DFT results

## tetragonal Ag₂S₄W [I4̄2m]
DFT-r2SCAN results
magnetic moment: 0.00 μB/atom

## monoclinic BiCu₄Na₂O₈ [P2₁/m]
DFT-r2SCAN results
remark: the magnetic order is undecided
magnetic moment: 0.06 μB/atom

## Fe6GaSb3 [P4/mmm]
DFT-r2SCAN results
remark: the magnetic order is undecided
magnetic moment: 0.00 μB/atom

## orthorhombic HLi₃OPtS₂ [Immm]
DFT-r2SCAN results
magnetic moment: 0.00 μB/atom

## orthorhombic BaLu₂O₄ [Cmcm]
DFT-HSE06 results
magnetic moment: 0.00 μB/atom

## cubic Al₄Cu₃O₁₂Tl [Im3̄]
DFT-r2SCAN results
magnetic moment: 0.00 μB/atom

## monoclinic Ir₃O₇ [P2₁/c]
DFT-r2SCAN results
magnetic moment: 0.00 μB/atom

## InGa2AlO6 [C2/m]
DFT-r2SCAN results
magnetic moment: 0.00 μB/atom

## cubic As₂Cu₃Na₃S₆ [I4̄3m]
DFT-HSE06 results
magnetic moment: 0.00 μB/atom

## tetragonal Tc₂V₃ [I4/mmm]
DFT-r2SCAN results
magnetic moment: 0.00 μB/atom

## monoclinic AlInMgO₆Si [P2₁]
DFT-r2SCAN results
magnetic moment: 0.00 μB/atom

## tetragonal BeI₄Na₂ [I4̄2m]
r2SCAN+rVV10 results
magnetic moment: 0.00 μB/atom

## orthorhombic Ac₂InNiPd [Amm2]
DFT-r2SCAN results
magnetic moment: 0.00 μB/atom

## monoclinic Fe₂Pd₅Pt₂ [Cm]
DFT-r2SCAN results
magnetic moment: 1.03 μB/atom

## Fe8BeBAs4 [I422]
DFT-r2SCAN results
magnetic moment: 1.38 μB/atom

## trigonal C₇Pb₃Zr₈ [P3̄m1]
DFT-r2SCAN results
magnetic moment: 0.00 μB/atom